amorphous gallium zinc oxide with an atomic Ga:Zn ratio of 1:5, Zn atom (bonded to 4 O; 2.99 Å from the defect) at an O vacancy holding one H (charge +1; as H on metal; the missing O was bonded to 2 Ga and 1 Zn; nearest metals Ga at 1.7 Å, Zn at 2.0 Å, Ga at 2.9 Å, Zn at 3.1 Å and Ga at 3.4 Å); LAK on r2SCAN geometries (remark: such values missed their lab check; a learned potential made the glass); ⁶⁷Zn quadrupole coupling C_Q (eQV_zz/h) 47.9 MHz
amorphous In-Zn oxide (In:Zn = 2:1), O atom (bonded to 3 In and 1 Zn; 3.30 Å from the defect) at an O vacancy holding one H (charge -1; as H on metal; the missing O was bonded to 3 In; nearest metals In at 1.8 Å, In at 2.1 Å, In at 2.7 Å, In at 3.5 Å and In at 3.6 Å); LAK on r2SCAN geometries (remark: such values missed their lab check; a learned potential made the glass; it may ionize in a larger cell; metals trap two of the electrons, and in HSE06 such forms are almost never as stable as charge +1); ¹⁷O quadrupolar coupling constant C_Q 1.71 MHz
diamond (C), substitutional yttrium (Y_C), charge +2, spin 3/2, about C3v symmetry, nucleus: C with 4 C at 1.52 to 1.54 Å, 3.62 Å from the atom with the most spin, mean of 3 alike; PBEsol on HSE06 geometries (remark: the ground state is unsure); isotropic ¹³C hyperfine coupling constant 3.58 MHz; ¹³C anisotropic hyperfine parameter b (A∥ = a + 2b) 0.61 MHz; N↑ − N↓ in the atom's Voronoi cell 0.013 electrons
orthorhombic antipolar Hf0.5Zr0.5O2 (space group No. 61, Pbca) containing scandium on 12.5% of its cation sites and charge-balancing oxygen vacancies on 3.12% of its O sites, epitaxial constraint: polar phase (001), biaxial strain -2%, orientation of lowest energy for this phase, 1 SQS, Hf14Zr14Sc4O62; r2SCAN+rVV10; effective coordination number of O 3.4; mean bond distance of O to its bonded neighbours 2.129 angstrom
isolated W atom on defective free-standing ML 1T-HfS2 (one V_S, upper S sublayer), at the lowest-energy site; r2SCAN+rVV10; z − z_mid, with z_mid the mid-plane of the sheet -1.78 angstrom; Bader charge on the W atom 0.32 e; W magnetic moment (Hirshfeld) 1.00 μB; net spin moment 2 μB; d_min(W–S) 2.31 angstrom; d_min(W–Hf) 2.80 angstrom
low-density a-InGaZnO4 (ρ = 5.53 g/cm³), O atom (bonded to 3 In and 1 Ga; to 4 In without the defect; 3.84 Å from the defect) at an O vacancy with one H 2.5 Å away (charge -1; as H on metal; the missing O was bonded to 4 In; the metals nearest to the vacant site are In at 1.9 Å, In at 2.0 Å, In at 2.5 Å, In at 2.7 Å and Ga at 3.6 Å); DFT-r2SCAN (remark: such values missed their lab check; a learned potential made the glass; metals trap two of the electrons, and in HSE06 such forms are almost never as stable as charge +1; includes a lasting rearrangement of the glass); ¹⁷O quadrupolar coupling constant C_Q 2.20 MHz; EFG tensor asymmetry 0.53
3C-SiC (F-43m), Ca on C's site, charge +2, Ca relaxed off the site; DFT-HSE06 (remark: from a small supercell, whose images affect the defect strongly); interatomic distance from Ca to each of its 2 nearest Si among the neighbours of Ca and of its original site 2.42 angstrom; Ca–Si stretching force constant for the 2 nearest Si atoms among the neighbors of Ca and of its initial site 11.5 eV/Å²; interatomic distance from Ca to each of its 4 nearest C among the neighbours of Ca and of its original site 2.52 angstrom; Ca–C stretching force constant for the 4 nearest C atoms among the neighbors of Ca and of its initial site 2.0 eV/Å²; distance r(Ca–Si) to the 3rd–4th nearest Si (counting atoms neighbouring Ca or its initial position) 2.72 angstrom; Ca–Si bond-stretching force constant (3rd to 4th closest Si atoms among the neighbours of Ca and of its original site) 6.3 eV/Å²
surface reaction CO2* → CO* + O* over Si-terminated Mo3Si(110) with a preadsorbed CO density of 3.0 per nm², A = 1.35 nm²; optB88-vdW//rev-vdW-DF2 (remark: the same calculation in rev-vdW-DF2 missed its lab check on clean surfaces' barriers; any barrier to entering the layer is left out); energy of the activated complex relative to the reactant in the gas phase -0.13 eV
prereaction complex for gas-phase formation of W(OOH)Cl4 and HCl from WCl5 and H2O2 by protonolysis, S = 1/2; PBE0-D3(BJ)//ωB97X-D3(BJ) (remark: not checked against measurements; strong spin-orbit coupling is left out); relative enthalpy at 298 K (vs. separated reactants) -58.9 kJ mol⁻¹
Ga-doped monoclinic Hf0.25Zr0.75O2 (P21/c) with Ga on 6.25% of cation sites and charge-compensating vacancies on 1.56% of O sites, zero pressure, one Zr23Hf7Ga2O63 SQS; r2SCAN+rVV10; tr(ε^S)/3 (static, relative) 18.9; lowest principal low-frequency permittivity at constant strain, electronic plus ionic 15.9; ε2^S (static, ε1^S ≤ ε2^S ≤ ε3^S, principal values) 19.7; ε_max^S (static, largest principal value) 21.2
MgSiO3 (amorphous), reaction Si-O + H2 → Si-H + H-O of one molecule with one Si-O bond, scission of one typical 1.73 Å bond, first shell of attacked Si: 4 O, of departing O: 2 Si + 1 Mg, O-centered angles involving this bond 94° and 158°; PBE0-D3(BJ) on r2SCAN+rVV10 geometries (remark: barely checked against measurements; a learned potential made the glass; other bonds change too; probably about 0.2 eV too low, to judge by coupled cluster on molecules; the search is unsure in glasses with a metal; a higher saddle may lie on the way); reaction barrier measured from the free molecule and the empty glass 2.48 eV; activation barrier ΔE‡ referenced to the molecule's most stable precursor state at the bond 1.54 eV
a-SiO2 surface, OH coverage 4.1 nm⁻², reaction O-H* + O-Ni(iPr-amd)* → (O)2Ni* + HiPr-amd (later ligand exchange; following O-H* + Ni(iPr-amd)2 → O-Ni(iPr-amd)* + HiPr-amd; the grafted Ni is bonded to one O of the surface; iPr-amd = N,N'-diisopropylacetamidinato), surface supercell of 1.45 nm²; r2SCAN+rVV10 (remark: may be largely strain; one patch of a glass that a learned potential made); zero-point energy correction to the reaction energy to the separated products 0.04 eV
a free-standing (001) film of 6 cation layers cut from polar orthorhombic (Pca21) HfO2, polar axis c, with 3 H2O taken up on each face per 26 Å² cell, faces named by its polarization as cut; PBEsol on r2SCAN+rVV10 geometries (remark: not checked against measurements; the film left that phase as it relaxed, and what it became depends on the search); surface excess energy per unit area relative to the parent crystal and gaseous H2O at 0 K, averaged over both sides -0.608 J/m^2; ΔE vs. bulk m-phase (P21/c) and free H2O at 0 K -105.8 meV per cation
Pd4 cluster adsorbed on clean ZrN(100), most favorable adsorption geometry found, cluster unreacted with the surface; RPBE (remark: the same calculation in r2SCAN+rVV10 missed its lab check; the program warned about an electronic state; this method wrongly makes the bulk metal magnetic; a cluster changed between flat and heaped in this method; the flat form isn't level); formation energy per metal atom (reference: bulk metal) 0.32 eV
a free-standing (001) film of 6 cation layers cut from monoclinic (P21/c) ZrO2, 2×1 cell, bare, doped with 1 Sr for Zr and 1 O vacancy per 54 Å² cell, dopants in the second cation layer; one-shot HSE06 on r2SCAN+rVV10 orbitals and geometries (remark: the same calculation in r2SCAN+rVV10 missed its lab check; the doped film is only metastable with the dopants in the middle); energy of segregation from the centre of the film (negative if favourable) -0.920 eV per Sr
t-phase HfO2 (space group P42/nmc) with 6.25 cation% Ca and 6.25 cation% W, zero pressure, one Hf28Ca2W2O64 SQS; r2SCAN+rVV10 (remark: the tetragonal cell is distorted, and is tetragonal only on average); mean Bader charge on Ca atoms 1.59 e; mean Bader charge on Hf atoms 2.74 e; mean Bader charge on W atoms 3.14 e; mean Bader charge on O atoms -1.35 e